Compound; Space group; measured; Functional; Result
SrLiAsO4; P61, #169; -; HSE; computed smallest direct gap 6.13 eV
BaSr2(AsO4)2; R-3m; -; HSE; computed smallest direct gap 6.14 eV
AgVI3; Pnma; -; HSE; computed smallest direct gap 3.17 eV
Al3AgAs2Te2; P-4m2, #115; -; HSE; "computed smallest direct gap 1.63 eV; bandgap calculated with spin–orbit coupling (SOC) 1.47 eV"
MgBaPF; P4/nmm, #129; -; HSE; computed smallest direct gap 2.46 eV
Ag2MgGeS4; P-42m; -; HSE; "computed smallest direct gap 1.81 eV; bandgap calculated with spin–orbit coupling (SOC) 1.66 eV"
ZnCd2S3; Cmc21, #36; -; HSE; computed smallest direct gap 2.50 eV
PbFCl-type BaClF; -; -; HSE; computed smallest direct gap 6.83 eV
Tl2BaO2; R-3m; -; HSE; computed smallest direct gap 2.70 eV
NaV3O7; C2; -; HSE; computed smallest direct gap 2.26 eV
Zr7Ba2O16; R-3, #148; -; HSE; computed smallest direct gap 5.67 eV
tetragonal TiCaO3; -; TiCaO3 (orthorhombic perovskite, Pnma): smallest direct gap 3.5 eV (Gamma-Gamma, approximate); HSE; computed smallest direct gap 3.86 eV